F on S's site beside a vacancy of S across the layer in free-standing monolayer 2H-MoS2; DFT-HSE06 (remark: not checked against measurements); formation energy when neutral (from F2 gas and α-S) 2.26 eV
free-standing 2H-MoTe2 monolayer with Y at the Mo site; r2SCAN+rVV10 (remark: not checked against measurements); formation energy when neutral (from hcp Y and bcc Mo) -0.78 eV
substitutional defect Ti_Se in an unsupported 1T-PtSe2 sheet one monolayer thick; DFT-HSE06 (remark: depends on the cell's size; the same atoms are lower as another defect; a hybrid suits the metal reservoir poorly; a lower bound, as the guest's own compounds aren't counted; not checked against measurements); formation energy when neutral (Pt-rich, with Ti from hcp Ti) -0.14 eV; formation energy when neutral (Se-rich, with Ti from hcp Ti) 0.63 eV
free-standing 2H-WSe2 monolayer with F at the Se site; rev-vdW-DF2 (remark: a lower bound, as the guest's own compounds aren't counted; not checked against measurements); formation energy when neutral (W-rich, with F from F2 gas) -1.15 eV; formation energy when neutral (Se-rich, with F from F2 gas) -0.41 eV
Re on B's site in free-standing monolayer h-BN; rev-vdW-DF2 (remark: depends on the cell's size; a lower bound, as the guest's own compounds aren't counted; not checked against measurements); formation energy when neutral (B-rich, with Re from hcp Re) 8.90 eV; formation energy when neutral (N-rich, with Re from hcp Re) 6.35 eV
substitutional defect Ge_S in an unsupported 1T-SnS2 sheet one monolayer thick; DFT-HSE06 (remark: the same atoms are lower as another defect; not checked against measurements); formation energy when neutral (from diamond-structure Ge and α-S) 3.00 eV
B on S's site in free-standing monolayer 1T-HfS2; r2SCAN+rVV10 (remark: depends on the cell's size; not checked against measurements); formation energy when neutral (from α-B and α-S) 5.78 eV
Ni_i (within the layer) in free-standing single-layer InSe; DFT-HSE06 (remark: a hybrid suits the metal reservoir poorly; not checked against measurements); formation energy when neutral (from fcc Ni) 0.93 eV
free-standing 2H-MoSe2 monolayer with Au at the Mo site; r2SCAN+rVV10 (remark: a lower bound, as the guest's own compounds aren't counted; not checked against measurements); formation energy when neutral (Mo-rich, with Au from fcc Au) 5.62 eV; formation energy when neutral (Se-rich, with Au from fcc Au) 3.58 eV
free-standing 2H-WS2 monolayer with W at the S site; DFT-HSE06 (remark: not checked against measurements); formation energy when neutral (from bcc W and α-S) 6.81 eV; formation energy when neutral (W-rich) 5.44 eV; formation energy when neutral (S-rich) 9.56 eV